Simulation summary

- bare Mo(110) versus α-cristobalite SiO2(101) with 4.9 single silanols per nm², initial uptake of MoCl5 after the inhibitor aniline (100 Pa; a full layer wherever it stays), 10 Pa precursor partial pressure: transition-state theory on optB88-vdW//r2SCAN+rVV10 (no better than guessing on published processes) (remark: r2SCAN+rVV10 missed its lab check on sticking probabilities; first steps on ideal surfaces, not a film's selectivity; this approach missed its lab check on selectivity; uptake on hydroxylated cristobalite may be too high) log10 of the uptake rate on Mo(110) over that on hydroxylated cristobalite (250 °C) 0.0, log10 of the uptake rate on Mo(110) over that on hydroxylated cristobalite (550 °C) -1.9